Within PBEsol, a (101̄0) slab of Ga₃PAs₂ (P6₃mc) (thickness t = 3.4 Å) is found to have a conduction band minimum below the vacuum level of 3.54 eV.

Cs2InAlBrCl5 (I4mm) was studied in SevenNet-0+D3(BJ) (machine-learned potential), where its ΔEf equals -1.76 eV atom⁻¹.